## orthorhombic Cu3FeTe4Tl2 (C222)
r2SCAN+rVV10 results
formation energy per atom: -0.18 eV atom⁻¹

## monoclinic NpRb2Se4Y (P2/m)
r2SCAN+rVV10 results
DOS effective mass m_d* of the conduction band: 0.73 m_e
effective density of states in the conduction band at 300 K: 1.6e+19 cm⁻³
splitting between the lowest CB and the next like-spin CB: 0.00 eV
exchange splitting between the conduction band minima of the two spin channels: 0.22 eV
m_h: 0.91 m_e
valence band DOS mass: 1.6 m_e